DFT results

At the MVS level, LaCoIn2Bi (P4/mmm, tetragonal) shows a DOS within ~0.4 eV of E_F of 0.711 states/eV per atom.
According to PBEsol, MnFeCo2Si2 (P21/c, monoclinic) (2/2 superlattice) has a DOS within ~0.4 eV of E_F of 0.760 states/eV per atom, a degree of spin polarisation around E_F of -30.16 % and a maximum site-projected spin moment of 2.783 Bohr magnetons.
At the PBEsol level, BaCa2Zn2Cd2 (R-3m, rhombohedral) shows a DOS within ~0.4 eV of E_F of 0.778 states/eV per atom.
According to mBEEF, Nb2AgRuIr2Cu2 (Pmmm, orthorhombic) (2/2 superlattice) has a DOS within ~0.4 eV of E_F of 0.646 states/eV per atom.